PBEsol ΔSCF on r²SCAN+rVV10 geometries gives a surface N atom (bonded to 2 H and Si, and to Cl of the adsorbate; donating an H bond to N; level with the adsorbate-free surface's top heavy atom) beside intact adsorbed ClF3 on (NH2 + H)/Si(100)-(2×1) (one pair per dimer, all NH2 on one side of the row) (coverage 0.85 per nm²) (remark: at best metastable, as a reacted form is lower) a BE(N 1s) relative to E_vac of the surface prior to adsorption (single-line experimental calibration) of 403.72 eV.